First-principles data

diamond (carbon), substitutional Cu, charge -1, 2 unpaired electrons
functional: HSE06 (partly with r2SCAN force constants) + T-matrix
remark: not checked against measurements; leaves out scattering by the defect's spin or reorientation; rough, as its spin state depends on the k-points
lowest frequency of resonant phonon scattering, identified from phase shifts, sharp or broad: 6.3 THz

fluorinated monoclinic HfO2(-111) surface (18.3 F/nm²), intact adsorbed ZrCl4, coverage 0.76 per nm²
functional: r2SCAN on r2SCAN+rVV10 geometries
remark: the surface is metastable, as it has a lower form; partly dissociated, with a bond stretched by over 18%
adsorbate-induced vacuum level shift relative to the adsorbate-free surface: 0.42 eV

niobium trialuminide (NbAl3) in I4/mmm, Sn atom occupying a Nb lattice site, rich limits set by the pure elements or spontaneous vacancies, ignoring other compounds
functional: optB86b-vdW on r2SCAN geometries
remark: not checked against measurements
dissolution energy of Sn from bulk Sn (Nb-rich): 4.46 eV
dissolution energy of Sn from bulk Sn (Al-rich): 2.78 eV

dissociation of adsorbed CH3CHC into CH2CHC* and H* on Si-terminated Mo5Si3(110)
functional: rev-vdW-DF2
remark: not checked against measurements
reaction energy for separately adsorbed reactants and products: -0.04 eV

palladium silicide (Pd2Si) in P-62m, chlorine trapped by the palladium vacancy, the lowest of the inequivalent Pd sites, Cl next to 6 Pd and 5 Si, host Si displaced off the lattice sites
functional: r2SCAN
remark: not checked against measurements
interstitial Cl–vacancy binding energy without zero-point correction (positive = attractive): 1.32 eV
ZPE-corrected binding energy of interstitial chlorine to the vacancy (positive for attraction): 1.33 eV

m-phase HfO2 (P21/c) containing silicon at 6.25% and titanium at 6.25% of all cations, stress-free, one quasi-random Hf28Si2Ti2O64 cell
functional: HSE06 on r2SCAN+rVV10 geometries
remark: not checked against measurements; a more distorted form of the stress-free monoclinic phase is lower
calculated band gap (counting any defect levels): 4.70 eV

nickel monoaluminide (NiAl) in Pm-3m, Os diffusion via vacancies, on Ni's site, paired with a vacancy of Ni, rich limits set by the pure elements or spontaneous vacancies, ignoring other compounds
functional: optB86b-vdW on r2SCAN geometries
remark: the same calculation in r2SCAN missed its lab check; diffusion in real samples may be far faster
activation energy of diffusion with equilibrium vacancies, Ni-rich: 4.67 eV
activation energy of diffusion with equilibrium vacancies, Al-rich: 3.61 eV

the reaction O3* → O2* + O* on Rh(211) precovered with 7.5 O per nm², 1.07 nm² cell
functional: optB88-vdW//rev-vdW-DF2
remark: the same calculation in rev-vdW-DF2 missed its lab check on clean surfaces' barriers; an adsorbed state may be short-lived; the layer rearranges into a higher form than its reference, and a lower one may exist; no saddle, as the path falls straight to the products
ΔE from the separately adsorbed products to the top of the proposed path: 1.89 eV

the aqueous equilibrium [TeO(OH)5]⁻ + C4H6O6 ⇌ [Te(C4H3O6)(OH)4]⁻ + 2 H2O, ligand, in any protonation state: L-tartrate
functional: PBE0-D3(BJ)/SMD//B3LYP-D4 with no outer waters
remark: not checked against measurements, and ωB97M-V/SMD's mean absolute error on binding constants is 9.3 log units
log K at 25 °C: 10.4

MoSi2 in I4/mmm, 0.2 at.% excess Si
functional: RPBE + dilute-defect thermodynamics
remark: the same calculation in r2SCAN missed its lab check on diffusion in compounds; may not be converged with the cell's size
in-plane (⟂ c) effective diffusion activation energy at 300 °C, Si vacancy mechanism, including formation and migration terms: 3.69 eV
apparent basal-plane diffusion activation energy at 300 °C, Mo antisite–vacancy complex mechanism, formation plus migration: 10.55 eV
basal-plane apparent activation energy for diffusion by the Si interstitial mechanism at 300 °C, formation plus migration: 4.15 eV

amorphous mixed oxide of indium, gallium and zinc in the atomic proportions 1:3:2, O atom (bonded to 1 In, 1 Ga and 1 Zn; 3.77 Å from the defect) at interstitial H (charge -1; as H on metal; nearest metals Ga at 1.6 Å, Zn at 2.3 Å, Zn at 2.4 Å, Ga at 2.7 Å and Zn at 3.1 Å)
functional: r2SCAN
remark: not checked against measurements; a learned potential made the glass; usually not the lowest form at this charge; without the cell's charged background, about 0.2 eV higher per unit of positive charge; with the core hole its sign may differ
initial-state contribution to the O 1s binding energy shift from the average over O atoms in the defect-free film: -0.22 eV
initial-state O 1s core-level shift (CLS) from the same atom's binding energy in the pristine structure: -0.14 eV

the gas-phase dissociative electron attachment e⁻ + BMe2(NEt2) → BMe2⁻ + NEt2
functional: CCSD(T)//ωB97X-D3(BJ)
remark: not checked against measurements
thermochemical onset at 0 K: 5.17 eV